crystal	system	theory	remark	+3/+2 trap level above the valence band edge of amorphous In2O3 [eV]
an O vacancy with added NH near the interface of amorphous HfO2 on amorphous In2O3	0.0 Å into the amorphous HfO2 from interface 1	r²SCAN	one site in one model; one charge is only metastable; the glass itself may hold the carrier; the passivant doesn't stay bonded at the defect; includes a wider rearrangement of the stack; its depth differs with its charge; the same calculation in HSE06 missed its lab check	1.38